GGA-PBEsol predicts that La$_2$Ru$_2$Ir$_2$AsP$_3$ (space group No. 5) has an electronic DOS in a window of about ±0.4 eV centered on the Fermi energy of 0.505 states/eV per atom and an enthalpy of mixing ΔH$_{mix}$ from the I-4m2 end members LaRuIrAs$_2$ and LaRuIrP$_2$ of -2.089 meV/atom. r²SCAN gives a neutral vacancy on the Ga sublattice ($\mathrm{V_{Ga}}$) (site 1 of 3) in Ba$_2$PdAu$_3$Ga$_4$ (space group No. 115) (calculated in a cell of 30 atoms) an electronic DOS in a window of about ±0.4 eV centered on the Fermi energy of 0.530 states/eV per atom. HSE06 gives Ni$_4$Au$_3$In$_3$ (space group No. 10) an electronic DOS in a window of about ±0.4 eV centered on the Fermi energy of 0.397 states/eV per atom. BEEF-vdW predicts that a neutral vacancy on the Ta sublattice ($\mathrm{V_{Ta}}$) (site 2 of 3) in Ta$_3$Nb$_3$W$_2$C$_4$ (space group No. 156) (calculated in a cell of 48 atoms) has an electronic DOS in a window of about ±0.4 eV centered on the Fermi energy of 0.445 states/eV per atom. HSE06 predicts that Sn substituting for Bi ($\mathrm{Sn_{Bi}}$) in AuBiOS (space group No. 67) (1-in-8 replacement) has an electronic DOS in a window of about ±0.4 eV centered on the Fermi energy of 0.108 states/eV per atom. vdW-DF2 gives Ba$_2$Mg$_3$Zn (space group No. 166) an electronic DOS in a window of about ±0.4 eV centered on the Fermi energy of 0.937 states/eV per atom. GGA-PBEsol predicts that C substituting for B ($\mathrm{C_{B}}$) in Sc$_2$Ni$_6$B (space group No. 225) (1-in-4 replacement) (remark: doubtful: the average over energy may be far from the value at the Fermi level itself, and can even change the other way) has an electronic DOS in a window of about ±0.4 eV centered on the Fermi energy of 0.478 states/eV per atom. GGA-PBEsol predicts that TiW$_5$Cu$_2$ (space group No. 115) has an electronic DOS in a window of about ±0.4 eV centered on the Fermi energy of 1.010 states/eV per atom. HISS predicts that Pd$_3$Nb$_6$S$_{16}$Br$_2$ (space group No. 1) (middle dopant pair) has an electronic DOS in a window of about ±0.4 eV centered on the Fermi energy of 0.158 states/eV per atom. GGA-PBEsol gives LaAuGa2Al4 (space group P4/mmm) an electronic DOS in a window of about ±0.4 eV centered on the Fermi energy of 0.260 states/eV per atom, a modulus of rigidity (Hill average) of 42.27 GPa, an isotropic Young's modulus in the Voigt–Reuss–Hill (VRH) scheme of 109.6 GPa, an elastic tensor component C$_{11}$ of 122.1 GPa, an elastic tensor component C$_{12}$ of 69.24 GPa and an elastic tensor component C$_{13}$ of 71.06 GPa. HSE06 gives Mo substituting for W ($\mathrm{Mo_{W}}$) in Nb$_2$WTiSi$_4$ (space group No. 25) (1-in-4 replacement) an electronic DOS in a window of about ±0.4 eV centered on the Fermi energy of 0.363 states/eV per atom. GGA-PBEsol gives a neutral vacancy on the Pd sublattice ($\mathrm{V_{Pd}}$) (5-fold site) in BaPd$_2$GeAs (space group No. 139) (calculated in a cell of 30 atoms) an electronic DOS in a window of about ±0.4 eV centered on the Fermi energy of 0.471 states/eV per atom.